With RPBE, we obtain for P substituting for S (next to 2 Mg and 2 Zn) in MgZn3S4 in Pmm2 (under +3% of biaxial strain in the (001) plane, 25% P) (remark: doubtful) a total magnetic moment per cell of 0.336 μ_B and a max. atomic spin moment ms of 0.218 μ_B.

Calculations on a neutral Ti interstitial in ZrTi3O8 in P2 (24-atom cell) with r²SCAN yield a total magnetic moment per cell of 2 μ_B and a max. atomic spin moment ms of 0.611 μ_B.

Calculations on C_N (site 6 of 6) in Sc3YAl2N6 in Cm (8.33% C) with PBEsol yield a total magnetic moment per cell of 0.998 μ_B and a max. atomic spin moment ms of 0.297 μ_B.

With PBE, we obtain for neutral H_i in MgHfTa2O8 in P2 (24-atom cell) (remark: doubtful) a total magnetic moment per cell of 1.001 μ_B and a max. atomic spin moment ms of 0.340 μ_B.

Calculations on In_Si in Na2CdSiO4 in C222_1 (1 in 4) with LDA yield a total magnetic moment per cell of 1 μ_B and a max. atomic spin moment ms of 0.106 μ_B.

Calculations on neutral V_Ga (site 5 of 5) in InGa5N6 in Cm (36-atom cell) with PBEsol yield a total magnetic moment per cell of 2.998 μ_B and a max. atomic spin moment ms of 0.428 μ_B.

With PBE, we obtain for Sb_Si in β-Si3N4 in P6_3/m (1 in 12) (remark: doubtful) a total magnetic moment per cell of 0.333 μ_B and a max. atomic spin moment ms of 0.091 μ_B.

With PBE+D3(BJ), we obtain for neutral V_O in NbOI2 in P1 (32-atom cell) (remark: doubtful) a total magnetic moment per cell of 0.310 μ_B and a max. atomic spin moment ms of 0.040 μ_B.

Calculations on In_Sn in a sheet of SnAsSe3 (1 in 6) with HSE06 yield a total magnetic moment per cell of 1 μ_B and a max. atomic spin moment ms of 0.194 μ_B.

With r²SCAN+D3(BJ)-ATM, we obtain for a neutral Ga vacancy in Ga2Al2SnO8 in C2/m (39-atom cell) a total magnetic moment per cell of 3 μ_B and a max. atomic spin moment ms of 0.809 μ_B.

Calculations on Sb_W in WSiO4 in I-4m2 (1 in 4) with PBEsol yield a total magnetic moment per cell of 1.001 μ_B and a max. atomic spin moment ms of 0.616 μ_B.

With PBEsol, we obtain for Ge substituting for N in a sheet of BN (1 in 16) a total magnetic moment per cell of 1 μ_B and a max. atomic spin moment ms of 0.340 μ_B.

With PBE, we obtain for neutral Cu_i in half-Heusler NbFeSb (24-atom cell) (remark: doubtful: the moment doesn't fit the electron count, so bands are partly filled on this k-mesh) a total magnetic moment per cell of 0.633 μ_B and a max. atomic spin moment ms of 0.120 μ_B.

With r²SCAN+rVV10, we obtain for Y_Zr in Hf3ZrO8 in P-42m (1 in 4) a total magnetic moment per cell of 0.983 μ_B and a max. atomic spin moment ms of 0.044 μ_B.

With PBEsol, we obtain for Cd_In in InGaMgO4 in R3m (1 in 4) a total magnetic moment per cell of 1 μ_B and a max. atomic spin moment ms of 0.150 μ_B.

Calculations on P_C (site 3 of 6) in HfSiC2 in P3m1 (5.56% P) with r²SCAN yield a total magnetic moment per cell of 1 μ_B and a max. atomic spin moment ms of 0.175 μ_B.

With AM05, we obtain for neutral V_Zn (site 1 of 2) in MgZn4O5 in R-3m (40-atom cell) a total magnetic moment per cell of 1.974 μ_B and a max. atomic spin moment ms of 0.214 μ_B.

Calculations on neutral V_Mg in chalcopyrite MgSiN2 in I-42d (32-atom cell) with PBE yield a total magnetic moment per cell of 2 μ_B and a max. atomic spin moment ms of 0.455 μ_B.

With LDA, we obtain for B_C (4-fold site) in SnSi2C3 in Imm2 (1 in 15) (remark: doubtful) a total magnetic moment per cell of 0.481 μ_B and a max. atomic spin moment ms of 0.168 μ_B.

With LDA, we obtain for neutral V_Si in GeSiO4 in P2_1 (24-atom cell) a total magnetic moment per cell of 4 μ_B and a max. atomic spin moment ms of 0.903 μ_B.

With PBE, we obtain for Fe_B in In2BPAs2 in I-4m2 (1 in 5) (remark: doubtful: the moment doesn't fit the electron count, so bands are partly filled on this k-mesh) a total magnetic moment per cell of 3.159 μ_B and a max. atomic spin moment ms of 2.657 μ_B.

With PBE0, we obtain for neutral Se_Bi (site 2 of 3) in BiSbSe2 in P3m1 (36-atom cell) (remark: doubtful) a total magnetic moment per cell of 0.000 μ_B and a max. atomic spin moment ms of 0.000 μ_B.

Calculations on I_S (site 3 of 3) in Al2S3 in Cc (1 in 18) with PBE+D3 yield a total magnetic moment per cell of 1 μ_B and a max. atomic spin moment ms of 0.179 μ_B.

With PBE+D3, we obtain for neutral V_Br in CsCaBr3 in P6_3/mmc (30-atom cell) a total magnetic moment per cell of 1 μ_B and a max. atomic spin moment ms of 0.447 μ_B.